Computed values

* Ge$_2$O$_7$SrZr (C2, monoclinic): r2SCAN V/N 13.9 Å³ per atom
* CdHg$_4$S$_5$ (P3m1, trigonal), (11$\bar{2}$1) surface plane: r2SCAN+rVV10 γ$_{surf}$ 0.40 J/m2
* La$_2$MgMoO$_6$ (P$\bar{1}$, triclinic): r2SCAN magnetic moment per atom 0.00 μB/atom
* Sc7As2Te2 (Imm2): r2SCAN+rVV10 V/N 21.9 Å³ per atom
* Ba$_2$FN (R$\bar{3}$m, rhombohedral): G0W0 from r2SCAN, before the exciton one-shot GW bandgap before subtracting the exciton binding energy 2.15 eV
* C$_6$Ta$_5$Zr (C2/m, monoclinic), dilute Ne dopant: r2SCAN C-site substitutional solution enthalpy of Ne 5.42 eV, solution energy of Ne on the C site at saturation 5.42 eV, Ne_C defect relaxation volume ΔV$_{rel}$ 9.3 Å3
* SSb$_3$Sc$_4$ (Cmmm, orthorhombic): r2SCAN+rVV10 elongation of the equilibrium crystal shape 1.1, flatness of the crystal's equilibrium form 1.003, surface area fraction of the dominant form on the equilibrium crystal shape 69 %, Wulff-averaged surface energy 0.67 J/m2, formation energy of a 5 nm nanoparticle -1.187 eV atom⁻¹, sphericity (Wulff construction) 0.81
* Ga$_4$Sb$_2$SeSn (I$\bar{4}$, tetragonal), (121) surface plane: r2SCAN γ$_{surf}$ 0.56 J/m2
* BiIn$_4$Te$_3$ (I4/mmm, tetragonal), (100) surface plane: RPBE (remark: relaxed again to a volume 9% larger than its try's) RPBE E$_{ad}$(CO) -0.01 eV, RPBE E$_{ad}$(COOH) 0.40 eV, difference in adsorption energies ΔΔE_ads(CO − COOH) at the RPBE level -0.42 eV
* 1T-Se$_2$Zr: the single-layer tool (HSE06, on r2SCAN+D4's structure) HSE06 band gap of the free-standing monolayer 1.21 eV
* SiTa$_2$ (I4/mcm, tetragonal): r2SCAN resistivity ρ at 300 K 36.6 μΩ·cm; vs experiment: resistivity 124 μΩ cm (293 K)
* Ge$_3$Ni$_2$Zr$_3$ (Cmcm, orthorhombic), (001) surface plane, ISPIN = 1: r2SCAN γ$_{surf}$ 1.80 J/m2
* CsCuTe$_3$ (C2/c, monoclinic), wavelength: 589: HSE06 with independent particles HSE06 absorption coefficient at 589 nm 18.88 per μm, electronic dielectric constant ε$_∞$ (HSE06, IPA) 7.95
* NiO$_3$Si (C2/c, monoclinic): r2SCAN+U crystal density 4.17 g/cm3, energy above the convex hull of competing phases 22 meV atom⁻¹
* Al$_3$Fe$_3$Ge$_2$ (P$\bar{1}$, triclinic), (10$\bar{1}$) surface plane, slab: large: RPBE nitrogen adsorption energy calculated with the RPBE functional -0.71 eV, oxygen adsorption energy calculated with the RPBE functional -1.37 eV, RPBE adsorption energy difference E$_{ads}$(N) − E$_{ads}$(O) 0.669 eV
* AlHf$_2$Mn$_8$Nb (P3m1, trigonal), (10$\bar{1}$0) surface plane, slab: large: r2SCAN DFT-r2SCAN adsorption energy of atomic hydrogen -1.03 eV, DFT-r2SCAN adsorption energy of atomic sulfur -3.46 eV, r²SCAN adsorption energy difference ΔE_H* − ΔE_S* 2.42 eV
* MoCrBe4 (P-3m1): r2SCAN V/N 10.0 Å³ per atom
* Cu$_2$S$_2$SeSn (Cmc2$_1$, orthorhombic): r2SCAN magnetic moment per atom 0.00 μB/atom
* ScIn7Si8O28 (C2), (100) surface: r2SCAN γ$_{surf}$ 1.50 J/m2
* O$_5$S$_2$Ti$_2$Y$_2$ (I4/mmm, tetragonal), (001) surface plane: r2SCAN semilocal electron affinity χ = E$_{vac}$ − E$_C$ 5.39 eV, ionisation energy I at the semilocal level 6.54 eV
* Mo$_2$NbO$_8$ (C2/m, monoclinic): r2SCAN+rVV10 (remark: the magnetic order is undecided) magnetic moment per atom 0.04 μB/atom
* Au$_2$Si$_2$Y$_5$ (Cmce, orthorhombic), (201) surface plane: r2SCAN γ$_{surf}$ 1.20 J/m2
* Nb4As3 (Cmcm), (001) surface, slab: large: RPBE hydrogen adsorption energy calculated with the RPBE functional -0.82 eV
* CdCu$_2$GeSe$_3$Te (Cm, monoclinic): HSE06 calculated band gap 0.81 eV